Relaxed structures from a DFT study of these cases:
- tetrakis(dimethylamido)hafnium adsorbed on a full inhibitor layer of octylphosphonic acid (bound by OctPO3H2 → PC8H18O3* + ½ H2; 5.7 per nm²) on bare Ru(0001)
- the reaction Hf(NMe2)4 → Hf(NMe2)3* + NMe2* (Hf(NMe2)4 = tetrakis(dimethylamido)hafnium) at a full inhibitor layer of octylphosphonic acid (bound by OctPO3H2 → PC8H18O3* + ½ H2; 5.7 per nm²) on bare Ru(0001)
- the reaction [C8H18O3P]H* + Hf(NMe2)4 → [C8H18O3P]Hf(NMe2)3* + HNMe2 (Hf(NMe2)4 = tetrakis(dimethylamido)hafnium) at a full inhibitor layer of octylphosphonic acid (bound by OctPO3H2 → PC8H18O3* + ½ H2; 5.7 per nm²) on bare Ru(0001)
- the reaction Hf(NMe2)4 → C8H23HfN4* + H* (by C-H scission; Hf(NMe2)4 = tetrakis(dimethylamido)hafnium) at a full inhibitor layer of octylphosphonic acid (bound by OctPO3H2 → PC8H18O3* + ½ H2; 5.7 per nm²) on bare Ru(0001)
- tetrakis(dimethylamido)hafnium adsorbed on a full inhibitor layer of octylphosphonic acid (bound by OctPO3H2 → PC8H18O3* + ½ H2; 5.7 per nm²), less one molecule per cell, on bare Ru(0001)
- the reaction [C8H17O3P]H* + Hf(NMe2)4 → [C8H17O3P]Hf(NMe2)3* + HNMe2 (Hf(NMe2)4 = tetrakis(dimethylamido)hafnium) at a full inhibitor layer of octylphosphonic acid (bound by OctPO3H2 → PC8H18O3* + ½ H2; 5.7 per nm²), less one molecule per cell, on bare Ru(0001)
- the reaction Hf(NMe2)4 → C8H23HfN4* + H* (by C-H scission; Hf(NMe2)4 = tetrakis(dimethylamido)hafnium) at a full inhibitor layer of octylphosphonic acid (bound by OctPO3H2 → PC8H18O3* + ½ H2; 5.7 per nm²), less one molecule per cell, on bare Ru(0001)
- the reaction Hf(NMe2)4 → Hf(NMe2)3* + NMe2* (Hf(NMe2)4 = tetrakis(dimethylamido)hafnium) at a full inhibitor layer of octylphosphonic acid (bound by OctPO3H2 → PC8H18O3* + ½ H2; 5.7 per nm²), less one molecule per cell, on bare Ru(0001)

They can include metastable forms and reference structures, such as a clean host or a free molecule. Learned potentials proposed many of the starting structures, and made any amorphous part.

A slab (C72H168HfN4O24P8Ru100), relaxed in r2SCAN+rVV10 with the first 50 atoms held:
377
Lattice="13.485 0 0 -6.7425 11.6784 0 0 0 37.5" pbc="T T F"
Ru 0 1.557 6
Ru 2.697 1.557 6
Ru 5.394 1.557 6
Ru 8.091 1.557 6
Ru 10.788 1.557 6
Ru -1.349 3.893 6
Ru 1.348 3.893 6
Ru 4.045 3.893 6
Ru 6.742 3.893 6
Ru 9.439 3.893 6
Ru -2.697 6.229 6
Ru 0 6.229 6
Ru 2.697 6.229 6
Ru 5.394 6.229 6
Ru 8.091 6.229 6
Ru -4.046 8.564 6
Ru -1.349 8.564 6
Ru 1.348 8.564 6
Ru 4.045 8.564 6
Ru 6.742 8.564 6
Ru -5.394 10.9 6
Ru -2.697 10.9 6
Ru 0 10.9 6
Ru 2.697 10.9 6
Ru 5.394 10.9 6
Ru 1.348 0.779 8.126
Ru 4.045 0.779 8.126
Ru 6.742 0.779 8.126
Ru 9.439 0.779 8.126
Ru 12.136 0.779 8.126
Ru 0 3.114 8.126
Ru 2.697 3.114 8.126
Ru 5.394 3.114 8.126
Ru 8.091 3.114 8.126
Ru 10.788 3.114 8.126
Ru -1.349 5.45 8.126
Ru 1.348 5.45 8.126
Ru 4.045 5.45 8.126
Ru 6.742 5.45 8.126
Ru 9.439 5.45 8.126
Ru -2.697 7.786 8.126
Ru 0 7.786 8.126
Ru 2.697 7.786 8.126
Ru 5.394 7.786 8.126
Ru 8.091 7.786 8.126
Ru -4.046 10.121 8.126
Ru -1.349 10.121 8.126
Ru 1.348 10.121 8.126
Ru 4.045 10.121 8.126
Ru 6.742 10.121 8.126
Ru 8.099 1.556 10.243
Ru 1.352 3.894 10.246
Ru -4.045 8.559 10.248
Ru -1.357 8.563 10.248
Ru -0.001 1.551 10.254
Ru 2.7 1.555 10.253
Ru 5.39 1.563 10.265
Ru 10.787 1.561 10.259
Ru -1.355 3.899 10.25
Ru 4.05 3.896 10.259
Ru 6.74 3.898 10.259
Ru 9.442 3.903 10.261
Ru -2.7 6.233 10.261
Ru -0.004 6.233 10.257
Ru 2.694 6.227 10.267
Ru 5.398 6.234 10.262
Ru 8.098 6.232 10.275
Ru 1.347 8.566 10.262
Ru 4.048 8.553 10.254
Ru 6.742 8.558 10.251
Ru -5.398 10.892 10.257
Ru -2.699 10.904 10.265
Ru 0.004 10.887 10.256
Ru 2.696 10.897 10.258
Ru 5.398 10.892 10.262
Ru 1.355 0.775 12.276
Ru 4.048 0.795 12.314
Ru 6.759 0.778 12.264
Ru 9.446 0.781 12.289
Ru 12.136 0.776 12.288
Ru 0.005 3.122 12.275
Ru 2.692 3.114 12.279
Ru 5.392 3.13 12.31
Ru 8.094 3.102 12.264
Ru 10.806 3.138 12.304
Ru 1.31 5.442 12.279
Ru -1.361 5.475 12.27
Ru 4.052 5.476 12.3
Ru 6.751 5.489 12.316
Ru 9.455 5.48 12.348
Ru -2.711 7.77 12.277
Ru -0.031 7.791 12.306
Ru 2.705 7.772 12.31
Ru 5.419 7.778 12.274
Ru 8.092 7.781 12.284
Ru -4.04 10.099 12.302
Ru -1.353 10.117 12.285
Ru 1.364 10.109 12.308
Ru 4.062 10.085 12.285
Ru 6.737 10.087 12.315
O 8.061 3.049 14.345
O -1.278 10.272 14.344
O 1.359 0.717 14.394
O 9.465 0.694 14.393
O 12.115 0.84 14.424
O 2.709 3.167 14.363
O 11.011 3.192 14.441
O 1.063 5.436 14.373
O 1.544 10.089 14.439
O 4.171 0.799 14.486
O 6.718 0.758 14.485
O 0 2.962 14.542
O 5.266 3.34 14.533
O 3.97 5.429 14.472
O 0.048 7.775 14.482
O -4.189 10.214 14.495
O 4.027 10.152 14.535
O 6.764 10.164 14.481
O 9.351 5.302 14.583
H 6.847 1.714 14.698
H 0.774 2.353 14.668
H 6.119 4.522 14.657
O 6.87 5.243 14.672
H 3.22 6.673 14.684
O 2.555 7.463 14.655
H 4.882 10.616 14.706
P 12.085 2.264 14.94
P 3.884 3.946 14.91
P -5.515 10.98 14.922
P 2.668 10.963 14.928
P -1.385 11.662 14.923
P 8.197 4.414 14.998
P 1.12 6.818 14.979
H -4.051 9.254 14.962
H -0.907 8.319 15.498
H -3.058 5.757 15.552
O -3.919 8.092 15.592
O -2.44 6.174 16.257
O -1.454 8.466 16.353
P -2.782 7.687 16.481
C 12.054 2.169 16.737
C 3.734 3.905 16.704
C 8.201 3.947 16.74
H -0.558 10.536 16.732
C -5.487 11.047 16.718
C 2.657 11.077 16.735
C -1.223 11.402 16.696
H 2.922 0.758 16.769
H 8.92 3.118 16.76
C 1.031 6.58 16.764
H 7.215 3.494 16.905
H 2.665 3.938 16.94
H 1.659 5.702 16.943
H 4.81 11.14 16.887
H 9.138 0.44 16.95
H 12.644 1.285 16.998
H 11.017 1.935 17.002
H 4.069 2.907 17
H 0.003 6.272 16.977
H -5.04 10.104 17.049
H -2.191 11.029 17.045
H 5.513 5.092 17.068
H 1.838 10.456 17.108
H 6.962 11.015 17.066
H 1.394 1.477 17.186
H 0.085 3.628 17.187
C 1.996 0.57 17.319
H 7.026 1.154 17.276
H -1.545 4.244 17.35
H 4.021 5.958 17.314
H 2.454 8.086 17.344
H 4.108 9.628 17.394
C 3.965 10.711 17.435
C -0.922 3.365 17.534
C 4.499 4.984 17.469
C 6.061 0.785 17.639
H 9.521 5.36 17.632
H 0.776 8.553 17.588
H 5.397 1.654 17.697
C 1.477 7.717 17.675
C 8.536 4.943 17.832
H 7.826 5.779 17.825
C -3.215 8.042 18.19
H -3.585 9.073 18.151
H -4.072 7.43 18.479
H 5.944 9.137 18.657
C 2.249 0.313 18.797
H -1.235 8.547 18.849
H 10.545 0.619 18.863
H 0.126 10.955 18.934
H -3.824 11.126 18.893
C 3.994 11.217 18.872
C 6.23 0.166 19.025
C -0.879 3.026 19.022
C 4.562 4.649 18.953
H 9.157 3.35 19.127
H 5.1 3.698 19.071
C 1.576 7.27 19.134
H 6.09 11.574 19.127
H -0.32 2.09 19.154
C 8.571 4.276 19.203
H 2.243 6.399 19.194
C -2.088 7.963 19.21
H 3.8 1.74 19.301
H 3.546 4.454 19.324
H -1.735 6.928 19.299
H -5.435 11.673 19.254
H 11.589 2.819 19.383
H 3.163 10.777 19.433
H -1.489 11.473 19.366
H 7.563 3.97 19.507
H 0.76 4.328 19.501
H 6.223 5.926 19.467
H 0.598 6.927 19.486
C 2.804 1.444 19.647
H 2.168 2.334 19.556
H 3.045 8.731 19.622
C 5.311 10.973 19.607
C 5.776 9.518 19.67
H 7.829 1.382 19.8
H -0.813 5.025 19.828
C 5.218 5.694 19.84
H 4.652 6.633 19.791
C -0.238 4.092 19.894
H 10.2 5.456 19.936
C 2.107 8.364 20.047
H 1.418 9.22 20.032
H -5.581 9.758 20.021
C 6.812 1.085 20.085
H 6.226 2.012 20.134
H 4.975 8.903 20.095
C 9.196 5.163 20.268
H 8.623 6.096 20.353
H 7.254 8.216 20.524
C 7.039 9.291 20.504
H -2.868 9.515 20.472
C -2.511 8.482 20.578
H 5.208 11.375 20.621
H -3.366 7.906 20.949
C 2.87 0.995 21.103
H 3.453 0.064 21.155
H -0.536 9.03 21.212
H 5.83 4.245 21.3
C 5.3 5.208 21.281
H 1.859 0.724 21.436
H 0.407 2.705 21.404
C -0.116 3.67 21.353
H 0.665 11.177 21.407
C 6.833 0.433 21.46
H 9.853 3.564 21.544
H 3.036 7.071 21.492
C 2.352 7.931 21.488
C 9.3 4.509 21.636
H 4.286 4.99 21.642
C -1.377 8.435 21.588
H 5.81 0.141 21.734
H -1.007 7.403 21.656
H 4.488 2.245 21.777
H -1.117 3.493 21.769
H 1.612 4.878 21.772
H 7.01 6.345 21.931
H 1.418 7.571 21.932
H 3.858 9.417 21.919
C 6.924 9.803 21.934
H 6.767 10.886 21.919
H 2.901 2.933 22.048
H 8.299 4.238 21.995
C 3.465 1.993 22.082
C 0.623 4.687 22.211
H 0.095 5.648 22.173
H 5.475 7.135 22.227
H 8.455 1.566 22.311
H -2.496 5.664 22.303
C 5.978 6.16 22.252
C 2.936 9.031 22.37
H 6.026 9.376 22.395
H 2.245 9.884 22.401
H -4.453 9.974 22.397
C 7.413 1.318 22.553
H 6.874 2.275 22.57
C 9.985 5.398 22.663
H 9.437 6.347 22.742
H 8.328 8.418 22.832
C -5.349 9.493 22.796
H -2.084 9.963 22.933
C -1.747 8.92 22.983
H -2.599 8.343 23.363
H 4.016 0.492 23.513
C 3.482 1.451 23.506
H 0.265 9.388 23.564
H -0.52 1.81 23.719
H 1.278 3.285 23.704
C 0.787 4.264 23.664
H 6.472 4.639 23.683
C 5.982 5.621 23.676
H 11.58 0.713 23.816
H 2.455 1.215 23.817
H 3.862 7.672 23.751
C 3.222 8.561 23.793
H -5.489 9.842 23.823
H 13.227 0.068 23.912
C 7.351 0.68 23.933
H 1.162 11.413 23.914
H 10.665 3.831 23.96
C 10.096 4.766 24.042
H 4.949 5.44 23.995
H 2.558 5.454 24.042
H -0.242 7.766 23.981
C -0.581 8.81 23.954
H -0.205 4.121 24.108
H 6.312 0.417 24.161
C 12.591 0.902 24.212
H 5.14 2.663 24.183
H 2.286 8.231 24.254
H 4.857 9.91 24.276
H 9.096 4.481 24.39
H 7.727 6.678 24.396
C 4.128 2.403 24.501
C 1.576 5.27 24.487
H 1.061 6.231 24.531
H 3.563 3.334 24.582
H -1.727 5.975 24.74
C 6.675 6.546 24.661
H 6.213 7.538 24.663
C 3.882 9.617 24.67
H 3.273 10.525 24.73
H 8.942 1.856 24.796
C 7.912 1.575 25.026
H 7.336 2.501 25.115
C -2.733 5.687 25.061
H -3.313 6.607 25.183
H -1.264 10.301 25.339
H -3.714 10.456 25.271
C -0.898 9.269 25.369
H 4.197 1.967 25.5
H 1.729 4.928 25.513
N 12.591 1.028 25.648
H -1.308 3.111 25.733
H 6.638 6.157 25.681
H 4.032 9.255 25.69
H 10.745 2.066 25.822
H 8.356 8.482 25.768
H -1.725 8.669 25.767
H 1.126 9.804 25.941
H 7.905 1.082 26.001
H -2.65 5.216 26.043
C 11.8 2.152 26.116
H 2.758 0.266 26.191
C -4.034 10.852 26.247
C 0.303 9.181 26.302
H 0.675 8.154 26.368
H 1.48 2.548 26.488
N -5.371 10.412 26.588
C 8.055 8.972 26.705
H 7.041 8.642 26.941
H -3.29 10.523 26.99
Hf -0.009 0.097 27.213
H 11.825 2.217 27.213
H 0.055 9.51 27.313
H 3.541 11.442 27.425
H -4.755 8.597 27.493
C 1.612 2.644 27.572
H 2.696 2.675 27.771
H 1.201 3.624 27.866
H 3.483 9.834 28.161
N 0.961 1.556 28.27
C 3.882 10.853 28.279
N 5.326 10.856 28.349
H 3.429 11.274 29.189
H 5.512 9.021 29.395
C 5.829 10.073 29.459
H 6.927 10.076 29.472
C 1.078 1.694 29.703
H 2.129 1.697 30.03
H 0.627 2.633 30.062
H 0.572 0.872 30.215
H 5.489 10.462 30.43

A slab (C72H168HfN4O24P8Ru100), relaxed in r2SCAN+rVV10 with the first 50 atoms held:
377
Lattice="13.485 0 0 -6.7425 11.6784 0 0 0 37.5" pbc="T T F"
Ru 0 1.557 6
Ru 2.697 1.557 6
Ru 5.394 1.557 6
Ru 8.091 1.557 6
Ru 10.788 1.557 6
Ru -1.349 3.893 6
Ru 1.348 3.893 6
Ru 4.045 3.893 6
Ru 6.742 3.893 6
Ru 9.439 3.893 6
Ru -2.697 6.229 6
Ru 0 6.229 6
Ru 2.697 6.229 6
Ru 5.394 6.229 6
Ru 8.091 6.229 6
Ru -4.046 8.564 6
Ru -1.349 8.564 6
Ru 1.348 8.564 6
Ru 4.045 8.564 6
Ru 6.742 8.564 6
Ru -5.394 10.9 6
Ru -2.697 10.9 6
Ru 0 10.9 6
Ru 2.697 10.9 6
Ru 5.394 10.9 6
Ru 1.348 0.779 8.126
Ru 4.045 0.779 8.126
Ru 6.742 0.779 8.126
Ru 9.439 0.779 8.126
Ru 12.136 0.779 8.126
Ru 0 3.114 8.126
Ru 2.697 3.114 8.126
Ru 5.394 3.114 8.126
Ru 8.091 3.114 8.126
Ru 10.788 3.114 8.126
Ru -1.349 5.45 8.126
Ru 1.348 5.45 8.126
Ru 4.045 5.45 8.126
Ru 6.742 5.45 8.126
Ru 9.439 5.45 8.126
Ru -2.697 7.786 8.126
Ru 0 7.786 8.126
Ru 2.697 7.786 8.126
Ru 5.394 7.786 8.126
Ru 8.091 7.786 8.126
Ru -4.046 10.121 8.126
Ru -1.349 10.121 8.126
Ru 1.348 10.121 8.126
Ru 4.045 10.121 8.126
Ru 6.742 10.121 8.126
Ru 8.099 1.557 10.244
Ru 1.352 3.893 10.246
Ru -4.045 8.559 10.248
Ru -1.358 8.564 10.248
Ru 6.742 8.558 10.25
Ru -0.001 1.552 10.255
Ru 2.701 1.555 10.254
Ru 5.39 1.562 10.267
Ru 10.787 1.561 10.26
Ru -1.355 3.898 10.251
Ru 4.05 3.896 10.259
Ru 6.74 3.898 10.259
Ru 9.442 3.902 10.262
Ru -2.699 6.233 10.261
Ru -0.004 6.233 10.255
Ru 2.694 6.227 10.267
Ru 5.398 6.234 10.262
Ru 8.098 6.232 10.275
Ru 1.347 8.566 10.261
Ru 4.048 8.553 10.253
Ru -5.397 10.892 10.257
Ru -2.699 10.905 10.266
Ru 0.003 10.888 10.256
Ru 2.697 10.897 10.258
Ru 5.398 10.893 10.261
Ru 1.356 0.775 12.276
Ru 4.048 0.794 12.316
Ru 6.76 0.778 12.265
Ru 9.445 0.781 12.29
Ru 12.135 0.776 12.289
Ru 0.006 3.122 12.277
Ru 2.692 3.114 12.28
Ru 5.392 3.13 12.311
Ru 8.095 3.102 12.266
Ru 10.806 3.138 12.306
Ru 1.31 5.441 12.275
Ru -1.36 5.475 12.269
Ru 4.052 5.476 12.3
Ru 6.751 5.489 12.316
Ru 9.455 5.48 12.348
Ru -2.711 7.771 12.276
Ru -0.031 7.791 12.304
Ru 2.705 7.771 12.309
Ru 5.418 7.778 12.273
Ru 8.092 7.782 12.283
Ru -4.04 10.098 12.301
Ru -1.353 10.117 12.286
Ru 1.363 10.108 12.306
Ru 4.061 10.085 12.284
Ru 6.737 10.087 12.313
O 8.063 3.051 14.349
O -1.276 10.273 14.347
O 1.358 0.714 14.392
O 9.463 0.691 14.395
O 12.113 0.84 14.426
O 2.711 3.169 14.366
O 11.011 3.193 14.444
O 1.059 5.432 14.362
O 1.542 10.085 14.432
O 4.173 0.799 14.492
O 6.721 0.758 14.488
O 5.267 3.344 14.534
O 3.969 5.431 14.474
O 0.044 7.772 14.476
O 4.026 10.149 14.53
O -4.192 10.21 14.494
O 6.761 10.162 14.476
O 0 2.958 14.55
O 9.351 5.305 14.585
H 6.854 1.712 14.701
H 0.769 2.339 14.67
H 6.117 4.522 14.653
O 6.869 5.245 14.666
H 3.217 6.67 14.685
O 2.551 7.459 14.655
H 4.881 10.612 14.703
P 12.082 2.263 14.946
P 3.885 3.948 14.913
P -5.517 10.976 14.919
P 2.665 10.958 14.925
P -1.382 11.663 14.929
P 8.195 4.419 14.998
P 1.115 6.813 14.971
H -4.05 9.25 14.966
H -0.907 8.318 15.494
H -3.06 5.76 15.557
O -3.918 8.095 15.601
O -2.443 6.175 16.264
O -1.45 8.466 16.351
P -2.779 7.69 16.486
C 12.045 2.159 16.743
C 3.738 3.905 16.708
C 8.19 3.96 16.742
H -0.554 10.534 16.738
C -5.493 11.043 16.713
C 2.651 11.058 16.731
C -1.217 11.402 16.704
H 2.914 0.755 16.759
H 8.912 3.135 16.775
C 1.017 6.562 16.751
H 7.204 3.505 16.903
H 2.669 3.921 16.947
H 1.637 5.676 16.924
H 4.803 11.129 16.889
H 9.131 0.418 16.957
H 12.64 1.278 16.999
H 11.008 1.911 16.999
H 4.088 2.91 17.001
H -0.014 6.259 16.956
H -5.044 10.101 17.047
H 5.499 5.119 17.073
H 1.832 10.433 17.096
H -2.186 11.031 17.054
H 6.956 11.011 17.061
H 1.386 1.473 17.174
H 0.057 3.627 17.231
C 1.988 0.568 17.31
H 7.032 1.156 17.28
H 3.993 5.958 17.332
H -1.581 4.225 17.387
H 2.451 8.048 17.354
H 4.106 9.603 17.365
C 3.959 10.685 17.426
C 4.489 4.991 17.478
C 6.07 0.784 17.649
C -0.95 3.349 17.563
H 9.496 5.389 17.629
H 0.775 8.529 17.595
H 5.405 1.651 17.71
C 1.468 7.684 17.675
C 8.513 4.967 17.829
H 7.798 5.799 17.812
C -3.203 8.053 18.196
H -3.568 9.086 18.152
H -4.062 7.447 18.49
H 5.936 9.103 18.619
C 2.242 0.316 18.787
H -1.219 8.552 18.846
H 10.514 0.562 18.885
H 0.16 10.969 18.949
H -3.824 11.133 18.886
C 3.982 11.163 18.873
C 6.249 0.169 19.037
C -0.921 2.984 19.046
C 4.564 4.649 18.96
H 9.14 3.388 19.136
H 5.122 3.709 19.07
C 1.553 7.212 19.124
H 6.075 11.543 19.121
H -0.344 2.057 19.167
C 8.548 4.312 19.205
H 2.205 6.33 19.171
C -2.073 7.974 19.213
H -5.439 11.671 19.246
H 3.779 1.763 19.274
H 3.554 4.431 19.335
H -1.725 6.938 19.307
H 11.546 2.747 19.385
H 3.161 10.696 19.427
H -1.464 11.462 19.379
H 2.141 2.335 19.543
H 7.542 4.002 19.509
H 6.199 5.963 19.47
H 0.567 6.877 19.465
C 2.79 1.454 19.63
H 0.683 4.305 19.596
C 5.783 9.476 19.638
C 5.305 10.928 19.597
H 3.049 8.63 19.658
H 7.815 1.439 19.792
H 4.614 6.628 19.812
H -0.91 4.964 19.903
H 10.169 5.506 19.927
C 5.203 5.704 19.851
H -5.566 9.708 19.947
C -0.319 4.041 19.958
C 6.812 1.109 20.09
H 6.196 2.016 20.139
C 2.096 8.277 20.062
H 4.992 8.855 20.072
H 1.428 9.149 20.057
C 9.168 5.209 20.263
H 8.589 6.138 20.345
H 7.269 8.175 20.479
C 7.06 9.251 20.45
H -2.856 9.534 20.463
C -2.493 8.504 20.578
H 5.204 11.313 20.617
H -3.344 7.926 20.956
H 3.491 0.099 21.135
C 2.874 1.007 21.084
H -0.523 9.078 21.206
H 5.862 4.263 21.298
C 5.309 5.213 21.289
H 1.873 0.699 21.417
H 0.327 2.631 21.448
C -0.225 3.58 21.409
H 0.781 11.27 21.444
C 6.872 0.475 21.475
H 9.829 3.612 21.537
H 2.955 6.913 21.48
C 2.309 7.801 21.492
C 9.283 4.561 21.633
C -1.356 8.474 21.586
H 5.873 0.105 21.743
H 4.304 4.969 21.659
H -0.973 7.448 21.657
H 4.436 2.328 21.753
H -1.232 3.359 21.789
H 6.842 10.869 21.844
H 1.445 4.837 21.911
H 6.999 6.386 21.928
H 1.357 7.472 21.921
C 6.967 9.783 21.874
H 2.818 2.936 22.044
H 8.285 4.298 22.005
H 3.882 9.196 21.965
C 3.429 2.025 22.064
H 8.364 1.787 22.309
C 0.456 4.592 22.32
H -0.108 5.534 22.308
H -2.499 5.711 22.266
C 5.976 6.174 22.26
H 5.449 7.137 22.252
H 6.056 9.393 22.343
C 2.936 8.851 22.401
H 2.29 9.739 22.445
H -4.411 9.922 22.35
C 7.358 1.429 22.557
H 6.716 2.321 22.562
C 9.99 5.447 22.648
H 9.446 6.396 22.743
C -5.315 9.451 22.74
H 8.347 8.373 22.769
H -2.099 9.992 22.923
C -1.73 8.96 22.98
H -2.562 8.362 23.371
H 11.855 0.1 23.498
H 4.089 0.553 23.474
C 3.481 1.466 23.48
H 0.264 9.511 23.556
H -0.801 1.648 23.714
H 6.521 4.648 23.666
C 6.014 5.621 23.679
H 2.474 1.147 23.777
H 1.153 3.169 23.772
C 0.615 4.124 23.762
H 3.764 7.405 23.753
C 3.186 8.335 23.813
H -5.456 9.791 23.77
H 0.106 0.13 23.853
H 10.673 3.859 23.912
C -0.556 8.896 23.946
C 7.369 0.816 23.952
C 10.131 4.806 24.02
H 4.989 5.418 24.013
H -0.172 7.868 23.97
H 1.337 11.658 23.969
C 12.639 0.612 24.08
H 6.385 0.381 24.161
H 5.016 2.817 24.171
H -0.372 3.917 24.192
H 2.323 5.385 24.195
H 2.229 8.063 24.269
H 4.902 9.575 24.299
H 9.137 4.545 24.4
H 7.754 6.696 24.391
C 4.042 2.448 24.495
H 3.388 3.315 24.611
C 1.348 5.141 24.625
H -1.659 6.006 24.646
H 0.785 6.075 24.692
C 6.708 6.543 24.668
H 6.232 7.527 24.694
C 3.917 9.327 24.702
H 8.691 2.288 24.835
H 3.362 10.266 24.789
C 7.727 1.82 25.039
C -2.641 5.703 25.022
H 6.982 2.616 25.099
H -3.216 6.615 25.206
H -3.703 10.698 25.248
H -1.292 10.359 25.335
H 10.283 0.836 25.398
C -0.888 9.341 25.363
N 12.382 0.56 25.495
H 4.169 1.992 25.48
H 11.22 2.335 25.574
H 1.508 4.777 25.641
H 6.692 6.136 25.681
H -4.787 8.508 25.718
H 4.063 8.934 25.711
H -1.691 8.711 25.763
C 11.178 1.273 25.864
H 1.121 9.942 25.914
H 7.785 1.346 26.022
H -2.492 5.205 25.982
H 2.514 0.437 26.17
C -4.084 11.033 26.225
C 0.321 9.297 26.289
H 0.849 2.485 26.399
H 0.726 8.283 26.36
N -5.32 10.364 26.57
C -5.134 8.935 26.671
H 7.415 8.436 26.933
H 11.02 1.249 26.952
H -3.291 10.84 26.966
Hf 6.54 11.461 27.13
H 0.071 9.628 27.299
H -4.381 8.673 27.432
C 0.953 2.595 27.483
H 3.375 10.655 27.482
H 2.016 2.791 27.699
H 0.393 3.497 27.778
N 0.469 1.414 28.166
H 3.608 9.065 28.217
C 3.861 10.132 28.308
N 5.288 10.348 28.282
H 3.413 10.491 29.247
H 5.82 8.568 29.309
H 7.048 9.836 29.324
C 5.965 9.657 29.363
C 0.549 1.56 29.602
H 1.584 1.72 29.941
H -0.042 2.418 29.959
H 0.169 0.668 30.106
H 5.614 9.99 30.351
